Simulation summary

We ran r2SCAN meta-GGA on SrBiTaO6 (strontium bismuth tantalum oxide) in P-31c, #163 and found that its hole effective mass in the ab plane is 7.7 m₀ and its m*h,∥c is 4.6 m₀.
When intermetallic BaOsGa3 in Pm-3m, #221 is calculated with r2SCAN meta-GGA, the density of states at the Fermi level with spin-orbit coupling is 0.37 per eV per atom.
When Ce2CuBr8 (cerium copper bromide) in P1, #1 is calculated with r²SCAN+rVV10, the magnetic polarization J is 0.032 T and the spin polarization of the density of states at the Fermi level is -33 %.
We ran r²SCAN+rVV10 on LaBiSe3 (lanthanum bismuth selenide) in Pnma, #62 and found that its average Bader volume of La is 21.6 Å³, its average Bader volume of Bi is 23.3 Å³ and its average Bader volume of Se is 30.5 Å³.
We ran r2SCAN meta-GGA on intermetallic Ba2Pd2Ag in C2/c, #15 and found that its ε2 at 0.5 eV excluding the intraband (Drude) term is 32, its ε2 at 0.75 eV excluding the intraband (Drude) term is 29, its ε2 at 1 eV excluding the intraband (Drude) term is 24, its ε2 at 1.25 eV excluding the intraband (Drude) term is 19, its ε2 at 1.5 eV excluding the intraband (Drude) term is 15 and its ε2 at 2 eV excluding the intraband (Drude) term is 12.
We ran r2SCAN meta-GGA on intermetallic Hf3Pd2AuAl3 in P-62m, #189 and found that its absorption cross section per unit volume of a small sphere in water from 400 to 700 nm is 14 μm²/μm³ and its absorption cross section per unit volume of a small sphere in water from 700 to 1350 nm is 3.9 μm²/μm³.
We ran r²SCAN+U on Mn7(PO4)6 in P-1, #2 and found that its convex hull distance ΔE_hull is 5 meV/atom and its density ρ is 3.69 g/cc.
When Ge2P2Se6 in Pc, #7 is calculated with r²SCAN+rVV10, the effective hole mass parallel to b is 1.2 m₀, the hole effective mass mh* at 10° from [100] is 1.6 m₀ and the effective mass of holes at 10° to the ab-plane normal is 4.7 m₀.
When C29H33BNO2P in P1 is calculated with r²SCAN+rVV10, the distance between the nearest hydrogen and oxygen atoms is 0.97 Å, the distance between the nearest carbon and hydrogen atoms is 1.08 Å, the distance between the nearest hydrogen and boron atoms is 1.21 Å, the distance between the nearest carbon and oxygen atoms is 1.35 Å, the shortest C–C bond length is 1.38 Å and the distance between the nearest carbon and nitrogen atoms is 1.46 Å.
When Bi2TeS2 in R-3m, #166 is calculated with r²SCAN+rVV10, the distance between the nearest bismuth and sulfur atoms is 2.75 Å and the distance between the nearest bismuth and tellurium atoms is 3.23 Å.
We ran r²SCAN+rVV10 on C15H17NO3 in P21 and found that its average Bader volume of C is 9.4 Å³, its average Bader volume of H is 6.6 Å³, its average Bader volume of O is 16.4 Å³ and its average Bader volume of N is 11.0 Å³.
We ran r2SCAN meta-GGA on intermetallic ScZr2Cu in Immm, #71 and found that its average Sc Bader charge is 1.39 e, its average Zr Bader charge is 0.12 e and its average Cu Bader charge is -1.62 e.